* low-density amorphous structure of InGaZnO4 at 5.24 grams per cubic centimetre, Ga atom (bonded to 4 O at 1.84 to 1.86 Å), quenched sample no. 4, free of defects: HSE06 on r²SCAN geometries (remark: such values missed their lab check; a learned potential made the glass) C_Q (e²qQ/h) of ⁷¹Ga 8.5 MHz